{"compound": "barium cadmium oxide Ba₂CdO₃", "space_group": "Pnma, orthorhombic", "method": "r2SCAN meta-GGA", "crystallographic density Dx [g/cm3]": 6.65, "E_coh per atom [eV/atom]": 4.57}
{"compound": "strontium bismuth telluride Sr₃Bi₂Te₃", "space_group": "Pmm2, orthorhombic", "method": "r2SCAN meta-GGA", "crystallographic density Dx [g/cm3]": 5.90, "E_compound − E_competing phases [meV/atom]": 104, "E_coh per atom [eV/atom]": 3.52, "N(EF) [per eV per atom]": 0.00}
{"compound": "1T-Nb2CS2", "space_group": "P-3m1", "method": "r²SCAN+rVV10", "crystallographic density Dx [g/cm3]": 5.41, "E_compound − E_competing phases [meV/atom]": 36, "E_coh per atom [eV/atom]": 6.53, "N(EF) [per eV per atom]": 0.29}
{"compound": "gadolinium cobalt zinc silicide GdCo₄ZnSi₃", "space_group": "I4mm, tetragonal", "method": "r2SCAN meta-GGA", "crystallographic density Dx [g/cm3]": 7.75, "E_coh per atom [eV/atom]": 4.75, "N(EF) [per eV per atom]": 0.315}
{"compound": "ZrVP", "space_group": "Pnma", "method": "GGA-PBE", "crystallographic density Dx [g/cm3]": 6.24, "E_compound − E_competing phases [meV/atom]": -118, "E_coh per atom [eV/atom]": 6.16, "N(EF) [per eV per atom]": 0.52}
{"compound": "cobalt iodide CoI₆", "space_group": "P4̄2₁c, tetragonal", "method": "r²SCAN+U", "crystallographic density Dx [g/cm3]": 3.85}
{"compound": "PdSi₂S₅", "space_group": "Amm2, orthorhombic", "method": "optB86b-vdW", "crystallographic density Dx [g/cm3]": 3.07, "E_compound − E_competing phases [meV/atom]": 26}
{"compound": "Mg₄MnN₄F", "space_group": "I4̄, tetragonal", "method": "r²SCAN+rVV10", "crystallographic density Dx [g/cm3]": 3.10, "E_coh per atom [eV/atom]": 4.28}